DFT results

With PBE+U, we obtain for orthorhombic EuCu2P4 (Fddd) a unit cell dimension a of 5.361 angstrom, a lattice constant b of 9.803 angstrom and a lattice parameter c of 19.51 angstrom. Calculations on BiSbTe2 (P3m1) (+1.2% biaxial strain in the (0001) plane) with PBE+D3(BJ) yield a unit cell dimension a of 4.413 angstrom, a lattice parameter c of 23.27 angstrom, a mass density of 7.438 g cm⁻³, a mean NN distance of 3.071 angstrom, a minimum first-shell coordination distance d_min of Te of 3.024 angstrom and a longest center-to-vertex distance in the Te coordination polyhedron of 3.401 angstrom. Calculations on Cs2CuInBr6 (I4/mmm) (-0.75% biaxial strain in the (110) plane) with PBE yield a unit cell dimension a of 8.090 angstrom, a lattice parameter c of 10.57 angstrom, a mass density of 4.433 g cm⁻³, a mean NN distance of 2.821 angstrom, a minimum first-shell coordination distance d_min of Cu of 2.349 angstrom and a longest center-to-vertex distance in the Cu coordination polyhedron of 2.349 angstrom. With PBEsol, we obtain for cubic CaMgGe (F-43m) (-2% biaxial strain in the (111) plane) a unit cell dimension a of 6.658 angstrom, a mass density of 3.086 g cm⁻³, a mean NN distance of 2.859 angstrom, a minimum first-shell coordination distance d_min of Mg of 2.851 angstrom, a longest center-to-vertex distance in the Mg coordination polyhedron of 2.978 angstrom and a strain along the (111) plane normal of 1.528 %.